Relaxed structures from a DFT study of the step Hf(NMe2)4 → Hf(NMe2)3* + NMe2* on bare AlN(10-10)

They can include metastable forms, forms that only their symmetry keeps from distorting, and reference structures, such as a clean host or a free molecule. Many lattices were held, and may come from another functional. Learned potentials proposed many of the starting structures, and made any amorphous part.

A slab (48 Al, 8 C, 24 H, 1 Hf and 52 N atoms), relaxed in r2SCAN+rVV10 with the first 48 atoms held:
133
Lattice="10.556 0 0 -4.6852 8.7729 0 0 0 25" pbc="T T F"
N 8.3 0.931 4.751
N 0.482 2.393 4.75
N 3.22 3.856 4.75
N 5.958 5.318 4.75
N -1.861 6.78 4.75
N 0.877 8.242 4.75
Al 1.306 0.851 4.951
Al 4.044 2.313 4.951
Al 6.782 3.775 4.952
Al -1.037 5.237 4.951
Al 1.701 6.699 4.951
Al 4.439 8.161 4.951
Al 6.656 0.716 5.513
Al -1.162 2.178 5.513
Al 1.576 3.64 5.513
Al 4.313 5.102 5.513
Al -3.505 6.564 5.513
Al -0.767 8.026 5.513
N 3.024 0.928 5.59
N 5.762 2.39 5.59
N -2.057 3.853 5.59
N 0.681 5.315 5.59
N 3.419 6.777 5.59
N -4.399 8.239 5.59
Al -0.009 0.019 7.43
N 6.92 0.221 7.39
Al 2.728 1.482 7.43
N -0.898 1.683 7.39
Al 5.466 2.944 7.431
N 1.84 3.146 7.39
Al -2.352 4.406 7.431
N 4.577 4.608 7.39
Al 0.386 5.868 7.43
N -3.241 6.07 7.39
Al 3.124 7.33 7.43
N -0.503 7.532 7.39
Al 5.277 0.003 8.262
N 1.644 0.218 8.285
Al 8.015 1.465 8.262
N 4.381 1.68 8.285
Al 0.197 2.927 8.262
N 7.119 3.143 8.286
Al 2.934 4.389 8.262
N -0.699 4.605 8.285
Al 5.673 5.851 8.262
N 2.039 6.067 8.285
Al -2.146 7.314 8.262
N 4.777 7.529 8.285
Al 1.381 0.733 10.115
N 8.282 0.948 10.074
Al 4.097 2.2 10.066
N 0.468 2.405 10.076
Al 6.85 3.665 10.068
N 3.212 3.88 10.062
Al -0.988 5.129 10.095
N 5.955 5.335 10.065
Al 1.752 6.59 10.089
N -1.881 6.807 10.085
Al 4.508 8.059 10.09
N 0.862 8.259 10.071
Al 9.363 2.194 10.944
N 5.758 2.384 10.904
Al 1.556 3.672 10.907
Al 4.294 5.176 10.901
N 3.398 6.824 10.944
Al 6.647 0.707 10.976
N 3.044 0.979 11.008
N 8.471 3.869 10.976
N 0.659 5.333 10.961
Al 7.019 6.593 10.972
Al -0.775 8.065 10.955
N -4.407 8.266 10.972
Al 5.466 2.944 12.622
N 4.57 4.583 12.678
N 6.909 0.211 12.81
N 9.662 1.663 12.764
N 1.877 3.116 12.761
Al 8.21 4.384 12.816
Al 0.371 5.861 12.821
N 7.301 6.038 12.809
Al 3.162 7.32 12.818
N -0.516 7.547 12.762
Al 5.878 8.742 12.846
Al 2.797 1.462 12.877
Al 2.861 4.55 13.305
Al 0.145 3.035 13.368
Al -2.222 7.432 13.442
N 2.033 6.074 13.549
N 1.66 0.24 13.606
Al 8.022 1.476 13.602
N 7.061 3.112 13.6
N -0.699 4.578 13.6
Al 5.596 5.861 13.628
N 4.795 7.486 13.608
Al 0.588 8.731 13.714
N 4.524 1.775 13.795
Hf 5.904 2.575 15.315
N 5.662 4.888 15.372
H 3.152 0.404 15.542
N 7.948 1.524 15.529
H -1.734 3.48 15.537
H -1.503 7.397 15.507
H 7.74 5.267 15.604
N 0.42 8.32 15.551
H 3.564 4.674 15.746
H 1.928 6.834 15.799
H 3.037 8.228 15.785
H -0.623 2.158 15.935
C -0.974 8.321 15.913
H 4.202 6.293 16.042
C 8.895 2.522 16.055
C 4.439 5.226 16.129
C 6.798 5.456 16.129
H 0.316 6.285 16.122
H 6.681 6.545 16.244
C 0.987 7.153 16.234
C 8.129 0.303 16.319
H 9.2 0.105 16.457
H 3.723 2.116 16.612
H -1.127 8.221 16.999
H 8.754 2.673 17.132
H 6.864 5.022 17.135
H 4.548 4.957 17.186
H 7.645 0.387 17.301
H 1.106 7.352 17.311
N 5.647 2.589 17.357
C 4.253 2.258 17.57
H 4.127 1.322 18.135
H 3.713 3.056 18.107
H 7.353 3.105 18.466
C 6.31 2.821 18.613
H 5.823 3.627 19.19
H 6.295 1.923 19.252

A slab (48 Al, 8 C, 24 H, 1 Hf and 52 N atoms), relaxed in rev-vdW-DF2 with the first 48 atoms held:
133
Lattice="10.556 0 0 -4.6852 8.7729 0 0 0 25" pbc="T T F"
N 8.3 0.931 4.751
N 0.482 2.393 4.75
N 3.22 3.856 4.75
N 5.958 5.318 4.75
N -1.861 6.78 4.75
N 0.877 8.242 4.75
Al 1.306 0.851 4.951
Al 4.044 2.313 4.951
Al 6.782 3.775 4.952
Al -1.037 5.237 4.951
Al 1.701 6.699 4.951
Al 4.439 8.161 4.951
Al 6.656 0.716 5.513
Al -1.162 2.178 5.513
Al 1.576 3.64 5.513
Al 4.313 5.102 5.513
Al -3.505 6.564 5.513
Al -0.767 8.026 5.513
N 3.024 0.928 5.59
N 5.762 2.39 5.59
N -2.057 3.853 5.59
N 0.681 5.315 5.59
N 3.419 6.777 5.59
N -4.399 8.239 5.59
Al -0.009 0.019 7.43
N 6.92 0.221 7.39
Al 2.728 1.482 7.43
N -0.898 1.683 7.39
Al 5.466 2.944 7.431
N 1.84 3.146 7.39
Al -2.352 4.406 7.431
N 4.577 4.608 7.39
Al 0.386 5.868 7.43
N -3.241 6.07 7.39
Al 3.124 7.33 7.43
N -0.503 7.532 7.39
Al 5.277 0.003 8.262
N 1.644 0.218 8.285
Al 8.015 1.465 8.262
N 4.381 1.68 8.285
Al 0.197 2.927 8.262
N 7.119 3.143 8.286
Al 2.934 4.389 8.262
N -0.699 4.605 8.285
Al 5.673 5.851 8.262
N 2.039 6.067 8.285
Al -2.146 7.314 8.262
N 4.777 7.529 8.285
Al 1.384 0.73 10.13
N 8.282 0.95 10.086
Al 4.099 2.198 10.082
N 0.468 2.406 10.087
Al 6.851 3.662 10.084
N 3.213 3.882 10.074
Al -0.987 5.126 10.11
N 5.955 5.336 10.076
Al 1.753 6.587 10.104
N -1.882 6.808 10.098
Al 4.511 8.057 10.103
N 0.862 8.26 10.082
N 5.76 2.384 10.936
Al 1.559 3.668 10.935
Al 4.296 5.173 10.929
Al 6.65 0.702 11.003
N 3.043 0.98 11.039
Al 9.367 2.192 10.971
N 8.471 3.87 11.008
N 0.658 5.334 10.992
Al 7.021 6.588 11
N 3.398 6.826 10.973
Al -0.774 8.062 10.982
N -4.407 8.267 11.002
Al 5.473 2.937 12.669
N 4.576 4.583 12.717
N 6.908 0.212 12.849
N 9.661 1.662 12.8
N 1.879 3.113 12.795
N 7.298 6.034 12.847
N -0.516 7.549 12.799
Al 2.803 1.457 12.921
Al 8.212 4.379 12.859
Al 0.371 5.859 12.86
Al 3.166 7.32 12.856
Al 5.88 8.739 12.886
Al 0.15 3.03 13.428
Al 2.865 4.546 13.359
Al -2.222 7.427 13.497
N 2.032 6.078 13.607
N 1.658 0.244 13.67
Al 8.026 1.469 13.662
N 7.064 3.113 13.667
N -0.699 4.58 13.663
Al 5.597 5.859 13.687
N 4.794 7.492 13.67
Al 0.592 8.722 13.774
N 4.522 1.774 13.86
Hf 5.898 2.572 15.382
N 5.656 4.891 15.45
H 3.145 0.402 15.611
N 7.962 1.523 15.605
H -1.716 3.489 15.603
H -1.517 7.381 15.579
N 0.417 8.302 15.618
H -2.809 5.268 15.68
H 3.543 4.697 15.809
H 1.935 6.814 15.853
H 3.058 8.214 15.854
H -0.593 2.156 15.993
C -0.979 8.31 15.986
C 8.918 2.524 16.124
H 4.207 6.315 16.129
C 4.43 5.235 16.207
C 6.797 5.46 16.208
H 0.313 6.257 16.195
H 6.679 6.557 16.323
C 0.99 7.133 16.301
C 8.15 0.297 16.393
H 9.231 0.101 16.53
H 3.68 2.12 16.7
H -1.131 8.213 17.081
H 8.788 2.677 17.211
H 6.863 5.025 17.224
H 4.531 4.954 17.27
H 7.666 0.375 17.385
N 5.623 2.575 17.434
H 1.119 7.334 17.385
C 4.223 2.255 17.661
H 4.092 1.314 18.233
H 3.691 3.063 18.21
H 7.353 3.081 18.531
C 6.304 2.792 18.689
H 6.299 1.877 19.321
H 5.821 3.595 19.289

A slab (48 Al, 8 C, 24 H, 1 Hf and 52 N atoms), relaxed in PBEsol with the first 48 atoms held:
133
Lattice="10.556 0 0 -4.6852 8.7729 0 0 0 25" pbc="T T F"
N 8.3 0.931 4.751
N 0.482 2.393 4.75
N 3.22 3.856 4.75
N 5.958 5.318 4.75
N -1.861 6.78 4.75
N 0.877 8.242 4.75
Al 1.306 0.851 4.951
Al 4.044 2.313 4.951
Al 6.782 3.775 4.952
Al -1.037 5.237 4.951
Al 1.701 6.699 4.951
Al 4.439 8.161 4.951
Al 6.656 0.716 5.513
Al -1.162 2.178 5.513
Al 1.576 3.64 5.513
Al 4.313 5.102 5.513
Al -3.505 6.564 5.513
Al -0.767 8.026 5.513
N 3.024 0.928 5.59
N 5.762 2.39 5.59
N -2.057 3.853 5.59
N 0.681 5.315 5.59
N 3.419 6.777 5.59
N -4.399 8.239 5.59
Al -0.009 0.019 7.43
N 6.92 0.221 7.39
Al 2.728 1.482 7.43
N -0.898 1.683 7.39
Al 5.466 2.944 7.431
N 1.84 3.146 7.39
Al -2.352 4.406 7.431
N 4.577 4.608 7.39
Al 0.386 5.868 7.43
N -3.241 6.07 7.39
Al 3.124 7.33 7.43
N -0.503 7.532 7.39
Al 5.277 0.003 8.262
N 1.644 0.218 8.285
Al 8.015 1.465 8.262
N 4.381 1.68 8.285
Al 0.197 2.927 8.262
N 7.119 3.143 8.286
Al 2.934 4.389 8.262
N -0.699 4.605 8.285
Al 5.673 5.851 8.262
N 2.039 6.067 8.285
Al -2.146 7.314 8.262
N 4.777 7.529 8.285
Al 1.383 0.731 10.124
N 8.281 0.949 10.08
Al 4.098 2.199 10.075
N 0.467 2.406 10.083
Al 6.85 3.663 10.077
N 3.212 3.882 10.068
Al -0.988 5.127 10.104
N 5.956 5.337 10.071
Al 1.752 6.587 10.098
N -1.882 6.808 10.093
Al 4.51 8.057 10.098
N 0.861 8.259 10.077
N 5.76 2.383 10.921
Al 1.558 3.668 10.926
Al 4.295 5.175 10.916
Al 6.649 0.702 10.991
N 3.043 0.981 11.027
Al 9.364 2.192 10.96
N 8.471 3.87 10.996
N 0.657 5.333 10.983
Al 7.021 6.59 10.991
N 3.396 6.827 10.963
Al -0.775 8.063 10.972
N -4.407 8.267 10.991
Al 5.468 2.938 12.649
N 4.573 4.583 12.697
N 6.907 0.21 12.829
N 9.659 1.659 12.783
N 1.878 3.114 12.781
Al 8.211 4.38 12.841
Al 0.369 5.859 12.845
N 7.299 6.037 12.833
Al 3.165 7.319 12.841
N -0.517 7.549 12.784
Al 2.803 1.458 12.901
Al 5.88 8.737 12.868
Al 2.862 4.552 13.331
Al 0.145 3.032 13.395
Al -2.223 7.432 13.479
N 1.656 0.248 13.65
Al 8.022 1.469 13.637
N 7.061 3.114 13.643
N -0.701 4.581 13.646
N 2.028 6.081 13.594
Al 5.596 5.857 13.661
N 4.794 7.49 13.653
Al 0.59 8.73 13.745
N 4.521 1.777 13.837
Hf 5.905 2.573 15.347
N 5.653 4.873 15.406
H 3.14 0.399 15.523
H -1.688 3.468 15.495
H -1.508 7.374 15.538
N 7.947 1.527 15.57
H 7.74 5.23 15.642
N 0.413 8.314 15.584
H 3.54 4.684 15.731
H 1.916 6.814 15.792
H 2.983 8.233 15.879
C -0.978 8.32 15.93
H -0.616 2.126 15.999
C 8.9 2.525 16.07
H 4.208 6.29 16.098
C 4.43 5.204 16.152
C 6.785 5.427 16.166
H 0.296 6.282 16.173
H 6.679 6.527 16.286
C 0.983 7.154 16.262
C 8.116 0.323 16.38
H 9.194 0.099 16.499
H 3.773 2.044 16.63
H -1.151 8.243 17.025
H 8.734 2.742 17.144
H 4.516 4.891 17.21
H 6.842 4.987 17.182
H 1.136 7.355 17.344
H 7.656 0.442 17.38
N 5.674 2.594 17.395
C 4.294 2.223 17.601
H 3.712 3.015 18.124
H 4.187 1.281 18.182
H 7.381 3.151 18.497
C 6.334 2.839 18.646
H 5.827 3.638 19.235
H 6.344 1.932 19.291

A slab (48 Al, 8 C, 24 H, 1 Hf and 52 N atoms), relaxed in HSE06-D3(BJ) with the first 48 atoms held:
133
Lattice="10.556 0 0 -4.6852 8.7729 0 0 0 25" pbc="T T F"
N 8.3 0.931 4.751
N 0.482 2.393 4.75
N 3.22 3.856 4.75
N 5.958 5.318 4.75
N -1.861 6.78 4.75
N 0.877 8.242 4.75
Al 1.306 0.851 4.951
Al 4.044 2.313 4.951
Al 6.782 3.775 4.952
Al -1.037 5.237 4.951
Al 1.701 6.699 4.951
Al 4.439 8.161 4.951
Al 6.656 0.716 5.513
Al -1.162 2.178 5.513
Al 1.576 3.64 5.513
Al 4.313 5.102 5.513
Al -3.505 6.564 5.513
Al -0.767 8.026 5.513
N 3.024 0.928 5.59
N 5.762 2.39 5.59
N -2.057 3.853 5.59
N 0.681 5.315 5.59
N 3.419 6.777 5.59
N -4.399 8.239 5.59
Al -0.009 0.019 7.43
N 6.92 0.221 7.39
Al 2.728 1.482 7.43
N -0.898 1.683 7.39
Al 5.466 2.944 7.431
N 1.84 3.146 7.39
Al -2.352 4.406 7.431
N 4.577 4.608 7.39
Al 0.386 5.868 7.43
N -3.241 6.07 7.39
Al 3.124 7.33 7.43
N -0.503 7.532 7.39
Al 5.277 0.003 8.262
N 1.644 0.218 8.285
Al 8.015 1.465 8.262
N 4.381 1.68 8.285
Al 0.197 2.927 8.262
N 7.119 3.143 8.286
Al 2.934 4.389 8.262
N -0.699 4.605 8.285
Al 5.673 5.851 8.262
N 2.039 6.067 8.285
Al -2.146 7.314 8.262
N 4.777 7.529 8.285
Al 1.38 0.735 10.1
N 8.282 0.948 10.062
Al 4.095 2.204 10.05
N 0.468 2.405 10.065
Al 6.849 3.667 10.053
N 3.212 3.881 10.05
Al -0.989 5.131 10.08
N 5.956 5.334 10.052
Al 1.751 6.591 10.076
N -1.881 6.807 10.073
Al 4.507 8.062 10.075
N 0.863 8.258 10.057
Al 6.644 0.709 10.948
Al 9.361 2.196 10.916
N 5.758 2.383 10.872
Al 1.554 3.673 10.881
N 8.472 3.869 10.947
Al 4.293 5.182 10.872
N 0.659 5.331 10.933
Al 7.016 6.596 10.944
N 3.398 6.825 10.914
Al -0.775 8.07 10.926
N -4.407 8.267 10.943
N 3.044 0.981 10.981
Al 5.462 2.949 12.576
N 4.566 4.583 12.638
N 9.662 1.665 12.73
N 1.874 3.118 12.731
N -0.517 7.548 12.721
N 6.909 0.212 12.772
Al 2.795 1.465 12.839
Al 8.209 4.391 12.775
Al 0.37 5.864 12.781
N 7.301 6.041 12.77
Al 3.161 7.323 12.778
Al 5.877 8.742 12.808
Al 2.857 4.557 13.249
Al 0.138 3.045 13.314
Al -2.224 7.44 13.379
Al 8.016 1.485 13.547
N 7.057 3.118 13.548
N 2.032 6.076 13.502
N 1.661 0.241 13.562
N -0.701 4.583 13.555
Al 5.594 5.862 13.576
N 4.796 7.484 13.559
N 4.525 1.78 13.749
Al 0.585 8.734 13.665
Hf 5.9 2.576 15.249
N 5.659 4.887 15.315
H -1.703 3.469 15.445
H 3.149 0.381 15.462
N 7.948 1.535 15.471
H 7.731 5.251 15.55
H -1.487 7.378 15.479
N 0.418 8.316 15.488
H 3.565 4.683 15.664
H 1.927 6.841 15.717
H 3.023 8.245 15.721
H -0.618 2.134 15.855
C -0.97 8.312 15.853
C 8.91 2.518 15.974
H 4.204 6.296 15.96
C 4.438 5.23 16.052
C 6.788 5.455 16.063
H 0.327 6.29 16.07
C 8.134 0.315 16.245
H 6.683 6.546 16.158
C 0.993 7.162 16.165
H 9.204 0.105 16.358
H 3.689 2.111 16.549
H -1.12 8.249 16.939
H 8.781 2.693 17.048
H 4.528 4.965 17.11
H 6.848 5.044 17.077
H 7.676 0.394 17.237
H 1.13 7.362 17.237
N 5.611 2.582 17.279
C 4.223 2.263 17.501
H 3.688 3.068 18.03
H 4.092 1.337 18.078
H 7.333 3.092 18.358
C 6.292 2.807 18.519
H 5.819 3.61 19.109
H 6.291 1.907 19.155
